DFT results

Q: What does HSE06@PBE give for rhombohedral LiNO3 (R-3c)?
A: The theoretical band gap is 5.23 eV.